DFT results

## PuRuB₄ (Pbam, #55), Mössbauer hyperfine parameters of 99Ru
r²SCAN results
isomer shift at Ru nuclei with respect to a metallic Ru absorber: -0.20 mm/s
Ru quadrupole interaction eQV_zz: 0.26 mm/s
EFG tensor eigenvalue V_zz for Ru: 3.42 ×10²¹ V/m²
EFG asymmetry parameter η at the Ru site: 0.81

## La₂RuRh₃Si₄ (P4̄m2, #115), Mössbauer hyperfine parameters of 99Ru
r²SCAN results
isomer shift at Ru nuclei with respect to a metallic Ru absorber: -0.30 mm/s
Ru quadrupole interaction eQV_zz: 0.07 mm/s
EFG tensor eigenvalue V_zz for Ru: 0.92 ×10²¹ V/m²
EFG asymmetry parameter η at the Ru site: 0.00

## TaVRu₂ (P4/mmm, #123), Mössbauer hyperfine parameters of 99Ru
r²SCAN results
isomer shift at Ru nuclei with respect to a metallic Ru absorber: 0.07 mm/s
Ru quadrupole interaction eQV_zz: -0.13 mm/s
EFG tensor eigenvalue V_zz for Ru: -1.68 ×10²¹ V/m²
EFG asymmetry parameter η at the Ru site: 0.00

## Ru₂HfGa (P4/mmm, #123), Mössbauer hyperfine parameters of 99Ru
r²SCAN results
isomer shift at Ru nuclei with respect to a metallic Ru absorber: -0.38 mm/s
Ru quadrupole interaction eQV_zz: -0.34 mm/s
EFG tensor eigenvalue V_zz for Ru: -4.35 ×10²¹ V/m²
EFG asymmetry parameter η at the Ru site: 0.00

## La2RuIrB2N2 (P-4m2), 99Ru Mössbauer spectrum
r²SCAN results
isomer shift at Ru nuclei with respect to a metallic Ru absorber: -0.10 mm/s
Ru quadrupole interaction eQV_zz: 0.97 mm/s
EFG tensor eigenvalue V_zz for Ru: 12.5 ×10²¹ V/m²
EFG asymmetry parameter η at the Ru site: 0.00

## Ca₂Ru₂Zn (Immm, #71), Mössbauer hyperfine parameters of 99Ru
r²SCAN results
isomer shift at Ru nuclei with respect to a metallic Ru absorber: 0.14 mm/s
Ru quadrupole interaction eQV_zz: 1.54 mm/s
EFG tensor eigenvalue V_zz for Ru: 19.9 ×10²¹ V/m²
EFG asymmetry parameter η at the Ru site: 0.05

## RuIrPd₂ (R3m, #160), Mössbauer hyperfine parameters of 99Ru
r²SCAN results
isomer shift at Ru nuclei with respect to a metallic Ru absorber: -0.10 mm/s
Ru quadrupole interaction eQV_zz: 0.17 mm/s
EFG tensor eigenvalue V_zz for Ru: 2.26 ×10²¹ V/m²
EFG asymmetry parameter η at the Ru site: 0.00

## Zr₅Ru (C2/m, #12), Mössbauer hyperfine parameters of 99Ru
r²SCAN results
isomer shift at Ru nuclei with respect to a metallic Ru absorber: 0.02 mm/s
Ru quadrupole interaction eQV_zz: -0.47 mm/s
EFG tensor eigenvalue V_zz for Ru: -6.04 ×10²¹ V/m²
EFG asymmetry parameter η at the Ru site: 0.63

## Mg₃RuGa₂ (Immm, #71), Mössbauer hyperfine parameters of 99Ru
r²SCAN results
isomer shift at Ru nuclei with respect to a metallic Ru absorber: -0.45 mm/s
Ru quadrupole interaction eQV_zz: 0.05 mm/s
EFG tensor eigenvalue V_zz for Ru: 0.60 ×10²¹ V/m²
EFG asymmetry parameter η at the Ru site: 0.43

## RuSeS (Fdd2, #43), Mössbauer hyperfine parameters of 99Ru
r²SCAN results
isomer shift at Ru nuclei with respect to a metallic Ru absorber: -0.48 mm/s
Ru quadrupole interaction eQV_zz: -0.40 mm/s
EFG tensor eigenvalue V_zz for Ru: -5.18 ×10²¹ V/m²
EFG asymmetry parameter η at the Ru site: 0.91

## La₂Ru₂CP₂ (C2/m, #12), Mössbauer hyperfine parameters of 99Ru
r²SCAN results
isomer shift at Ru nuclei with respect to a metallic Ru absorber: -0.20 mm/s
Ru quadrupole interaction eQV_zz: -0.19 mm/s
EFG tensor eigenvalue V_zz for Ru: -2.49 ×10²¹ V/m²
EFG asymmetry parameter η at the Ru site: 0.33

## Sr₂RuAuN (P4/mmm, #123), Mössbauer hyperfine parameters of 99Ru
r²SCAN results
isomer shift at Ru nuclei with respect to a metallic Ru absorber: 0.05 mm/s
Ru quadrupole interaction eQV_zz: -1.67 mm/s
EFG tensor eigenvalue V_zz for Ru: -21.6 ×10²¹ V/m²
EFG asymmetry parameter η at the Ru site: 0.00